Computed values

[ωB97M-V//PBE0-D3(BJ)] gas-phase reaction [Mo(OEt)4]2 → 2 Mo(OEt)4 (remark: not checked against measurements; a ground state's spin is unsure): dissociation enthalpy at 298 K = 203.4 kJ/mol, ΔG_rxn at 298 K and 1 bar = 132 kJ/mol, ΔG_rxn at 500 K and 1 bar = 82 kJ/mol, ΔG_rxn at 700 K and 1 bar = 34 kJ/mol
[r²SCAN + Landauer transport] symmetric Σ17(530)[001] tilt boundary in face-centered cubic gold (remark: this method missed its lab check): ASR (area-specific resistance) = 0.167 fΩ m², average reflection probability R = 13.0 %, Landauer conductance per unit cross-sectional area = 0.7798 ×10¹⁵ S/m²
[r²SCAN-D4//ωB97X-D3(BJ)] gas-phase dissociative ionization e⁻ + tBuNHNH2 → tBu⁺ + N2H3 + 2 e⁻, parent molecule: tert-butylhydrazine: thermodynamic threshold (T = 0 K) = 9.08 eV
[ωB97X-D3(BJ)] gaseous ZnEt(OSiH3), name: ethyl(siloxo)zinc: centre-to-ligand Zn–C distance = 1.932 Å, interatomic distance d(Zn-O) = 1.772 Å, angle subtended at Zn by C and O = 178 deg
[r²SCAN + T-matrix and Boltzmann transport] InN, As-on-In substitution (As_In), charge state +2, free-carrier scattering neglected, defect concentration 1 × 10²⁰ cm⁻³ (remark: this method missed its lab check on dopants that give free carriers; the defect's scattering is probably a little low): mean phonon relaxation rate due to defect scattering at 0.5 THz = 0.011 ns⁻¹, mean phonon relaxation rate due to defect scattering at 1 THz = 0.19 ns⁻¹, mean phonon relaxation rate due to defect scattering at 1.5 THz = 1.1 ns⁻¹, mean phonon relaxation rate due to defect scattering at 2 THz = 4.4 ns⁻¹, mean phonon relaxation rate due to defect scattering at 3 THz = 41 ns⁻¹, mean phonon relaxation rate due to defect scattering at 4 THz = 66 ns⁻¹
[r²SCAN+rVV10] bare W(110) surface, reaction Ru(EtCp)2 → C14H17Ru* + H* (by C-H scission; Ru(EtCp)2 = bis(ethylcyclopentadienyl)ruthenium) at a full inhibitor layer of butylphosphonic acid (bound by BuPO3H2 → PC4H10O3* + ½ H2; 5.4 per nm²), 1.48 nm² supercell (remark: not checked against measurements; a structure isn't fully relaxed; from a constrained structure, not a true saddle; the inhibitors move aside, over an unknown barrier): apparent barrier (transition state vs. separated reactants) = 5.59 eV, activation energy E_a referenced to the adsorbed state = 6.18 eV, TS energy on the inhibited surface relative to that on the uninhibited surface, each at its best site = 9.61 eV
[RPBE//rev-vdW-DF2] reaction AlH2(dmap)* → AlH2* + dmap* on Al-terminated θ-CuAl2(001), dmap: 1-dimethylamino-2-propoxide (remark: this method puts whole depositions too far uphill): ΔE_r (each adsorbed species calculated separately) = 0.46 eV
[r²SCAN-D4/SMD//B3LYP-D4 with no outer waters] [ZrF3(H2O)5]⁺ + F⁻ ⇌ [ZrF4(H2O)4] + H2O in water (remark: the same calculation in ωB97M-V/SMD missed its lab check; the method's mean absolute error on like measurements is 8.8 log units): decadic logarithm of the complexation constant at 25 °C = 22.8
[r2SCAN] a-In–Ga–Zn–O with cation ratio In:Ga:Zn = 5:1:3, In atom (bonded to 5 O and 1 H; to 5 O without the defect; 2.31 Å from the defect) at an O vacancy holding one H (charge +1; as H on metal; the missing O was bonded to 3 In and 1 Zn; nearest metals Zn at 1.6 Å, In at 2.1 Å, In at 2.6 Å, Zn at 3.0 Å and In at 3.0 Å) (remark: such values missed their lab check, which had only other elements; a learned potential made the glass): ¹¹⁵In quadrupolar coupling constant C_Q = 309 MHz, EFG tensor asymmetry = 0.34
[ωB97X-D3(BJ)] gaseous WHF⁺, quartet, cation of: fluorohydridotungsten: interatomic distance d(W-H) = 1.683 Å, interatomic distance d(W-F) = 1.783 Å, angle subtended at W by F and H = 116 deg
[HSE06 (relaxed in HSE06)] F on O's site in amorphous InGaZnO4, at an O site originally bonded to In at 2.06 Å, Zn at 2.16 Å, In at 2.21 Å, In at 2.24 Å (remark: a learned potential made the glass; not checked against measurements; one site in one model; includes a lasting rearrangement of the glass): (+/−) CTL below the CBM = -1.31 eV
[rev-vdW-DF2] CH3NC(CH3)NC on the (111) surface of iridium: nearest-neighbour C_ads–Ir_surf distance = 2.01 Å, nearest-neighbour N_ads–Ir_surf distance = 2.06 Å, longest carbon-nitrogen bond length in the adsorbate = 1.45 Å, length of the C–C bond in the adsorbed state = 1.50 Å